Simulation summary

crystal	space group	theory	remark	result
RbAlBiH	P3m1	r²SCAN	-	lattice parameter along the a axis 4.530 angstrom; lattice parameter c 6.350 angstrom; D<sub>calc</sub> 4.745 g/cc; avg. NN distance r<sub>NN</sub> 2.217 angstrom; mean nearest-neighbor distance d<sub>NN</sub>(Al) 1.650 angstrom
Cs<sub>2</sub>SnBr<sub>3</sub>ClI<sub>2</sub>	Fmm2	r²SCAN	doubtful	relative permittivity ε<sub>r</sub> (electronic contribution, averaged over directions) 3.392; mean long-wavelength refractive index 1.842